First-principles data

## Hf₂Rh₅As in No. 55
r²SCAN results
NN Rh–As separation: 2.54 Å
NN Hf–Rh separation: 2.70 Å

## ScWMo₄ in No. 12
r²SCAN results
elastic modulus c46: 2.3 GPa

## ZnRuO₄ in No. 13
r²SCAN results
net spin moment: 0.00 μB/atom

## ZrMnAu₄ in No. 123
r²SCAN results
mean Bader charge on zirconium atoms: 1.80 e
mean Bader charge on manganese atoms: 1.05 e
mean Bader charge on gold atoms: -0.71 e

## CaAg₂Au₂ in No. 139
r²SCAN results
Ca 3d partial density of states at the Fermi level per eV per Ca atom: 0.32
Ag 4d partial density of states at the Fermi level per eV per Ag atom: 0.049
Au 5d partial density of states at the Fermi level per eV per Au atom: 0.057

## GeVSe₃ in No. 11
r2SCAN+rVV10 results
shear elastic modulus: 21.9 GPa
E-modulus: 55.5 GPa
Poisson's coefficient ν: 0.27
ρ: 5.52 g cm⁻³
B: 34.0 GPa
universal elastic anisotropy (A_U): 6.0

## SrAg₃Al₂ in No. 63
r²SCAN results
ρλ product along the least favorable axis: 23.6 ×10⁻¹⁶ Ω m²

## stannite Cu₂HgSnTe₄
r2SCAN+rVV10 results
g(E_F): 0.027 per eV per atom

## Sc₂PtAu in No. 123
r²SCAN results
V_zz at the Sc nucleus: 0.05 ×10²¹ V/m²
asymmetry parameter of the electric field gradient at Sc: 0.00
Sc quadrupolar coupling constant C_Q (absolute value): 0.249 MHz
Sc NQR frequency ν_NQR (highest line): 0.053 MHz

## NiN₂Se₂ in No. 12
r2SCAN+rVV10 shifted to the HSE06 gap results
calculated onset energy in excess of the band gap E_g: 0.68 eV
direct absorption onset at α = 10 μm⁻¹: 1.20 eV
coefficient of direct absorption for 589 nm light: 63 per μm
theoretical maximum power conversion efficiency of a 0.5 μm thick solar cell from direct absorption: 8.5 %

## NiAuZn₂ in No. 123
r²SCAN results
spectral position of the reflectivity minimum: 480 nm
R at the reflectance dip: 38 %

## Eu3(SeO3)2Cl2 in C2
r2SCAN shifted to the HSE06 gap results
static index of refraction (electronic only): 1.93
electronic contribution to the dielectric constant: 3.73
optical constant n at 589 nm: 2.07
double refraction at long wavelengths: 0.110
birefringence at 589 nm: 0.117
direct absorption onset at α = 1 μm⁻¹: 2.52 eV